Computed values

Compound; Space group; Case; Functional; Remark; Result
hexagonal pentatitanium trisilicide (Ti5Si3); P6_3/mcm, #193; Li in solid solution, element-rich limits at μi = μi(pure element) or where a vacancy formation energy reaches zero, other compounds neglected; RPBE on r2SCAN geometries; the same calculation in r2SCAN missed its lab check; "activation energy for Ti-vacancy-mediated diffusion at equilibrium under Ti-rich conditions, referenced to the most stable site 5.08 eV; Q (V_Ti mechanism, equilibrium, Si-rich, from the most stable site) 3.79 eV"
Ti2N; P42/mnm; dissolved Ru, rich limits set by the pure elements or spontaneous vacancies, ignoring other compounds; RPBE on r2SCAN geometries; the same calculation in r2SCAN missed its lab check; "activation energy for Ti-vacancy-mediated diffusion at equilibrium under Ti-rich conditions, referenced to the most stable site 5.62 eV; Q (V_Ti mechanism, equilibrium, N-rich, from the most stable site) 3.85 eV"
orthorhombic titanium disilicide (TiSi2); Fddd, #70; W in solid solution, element-rich limits at μi = μi(pure element) or where a vacancy formation energy reaches zero, other compounds neglected; PBEsol on r2SCAN geometries; the same calculation in r2SCAN missed its lab check; "activation energy for Ti-vacancy-mediated diffusion at equilibrium under Ti-rich conditions, referenced to the most stable site 9.58 eV; Q (V_Ti mechanism, equilibrium, Si-rich, from the most stable site) 7.57 eV"
cubic titanium mononitride (TiN); Fm-3m, #225; Co in solid solution, element-rich limits at μi = μi(pure element) or where a vacancy formation energy reaches zero, other compounds neglected; PBEsol on r2SCAN geometries; the same calculation in r2SCAN missed its lab check; "activation energy for Ti-vacancy-mediated diffusion at equilibrium under Ti-rich conditions, referenced to the most stable site 5.93 eV; Q (V_N mechanism, equilibrium, Ti-rich, from the most stable site) 2.51 eV; Q (V_Ti mechanism, equilibrium, N-rich, from the most stable site) 3.07 eV; activation energy for N-vacancy-mediated diffusion at equilibrium under N-rich conditions, referenced to the most stable site 9.81 eV"